DFT results

## triclinic Ag₂₄OS₇Br₈ in P1̄, no. 2
r²SCANh results
mean atomic volume: 22.0 Å³/atom

## tetragonal NbK₂O₃F in I4mm, no. 107
HSE06 hybrid DFT results
mean atomic volume: 15.4 Å³/atom

## orthorhombic Ga₉Ag₂Sr₃ in Immm, no. 71
r2SCAN meta-GGA results
mean atomic volume: 20.8 Å³/atom

## monoclinic PdGe₁₅O₃₂ in C2, no. 5
r²SCANh results
mean atomic volume: 9.1 Å³/atom

## Zr3Ni5Pd4 in Amm2
r2SCAN meta-GGA results
mean atomic volume: 14.3 Å³/atom

## orthorhombic Pd₅YRb₂As₂ in Cmcm, no. 63
r2SCAN meta-GGA results
mean atomic volume: 22.6 Å³/atom

## tetragonal Rh₃CsO₆ in P4₁, no. 76
r2SCAN meta-GGA results
mean atomic volume: 15.2 Å³/atom

## hexagonal TlLa₂ in P6₃/mmc, no. 194, non-spin-polarized
r2SCAN meta-GGA results
mean atomic volume: 32.8 Å³/atom